Computed values

BiTeS [C2/m], (001)-oriented surface, 16.9 Å thick film by DFT-r2SCAN => electron affinity (EA) 4.12 eV